When amorphous SiO2 with one OH group to six Si, containing one interstitial Li atom (defect charge +1, EF at mid-gap, mean over cells (lowest-energy site in each)) is calculated with r2SCAN+rVV10 on r2SCAN geometries (remark: not checked against measurements; the glass is a bond-switching model), the E_sol vs. bulk Li is -2.28 eV and the solution energy referenced to the isolated Li atom is -3.90 eV.

When one CH4 molecule in a-SiO2 (normal density, bond-switching model) (lowest-energy site in one cell, centered 2.83 Å from the nearest atom of the pristine glass, shortest contact H–O 2.39 Å) is calculated with PBE0-D3(BJ) on r2SCAN+rVV10 geometries (remark: not checked against measurements; the glass is a bond-switching model), the solution energy E_sol (gas-phase reference, negative = bound) is -0.20 eV.

We ran PBE0-D3(BJ) on r2SCAN+rVV10 geometries on one H2O molecule in amorphous SiBCN containing 8 atomic percent hydrogen (modeled as Si28B24N54C8H10) (lowest-energy site in one cell, centered 1.93 Å from the nearest atom of the pristine glass, shortest contact H–N 1.58 Å) (remark: not checked against measurements; the glass is a bond-switching model; for the intact gas, which may also react with the glass) and found that its solution energy E_sol (gas-phase reference, negative = bound) is -1.19 eV.

When Fe_Cu in CuAl2 (I4/mcm) is calculated with PBEsol on r2SCAN geometries (remark: not checked against measurements), the solution energy of Fe relative to bulk Fe and bulk Cu is -0.27 eV.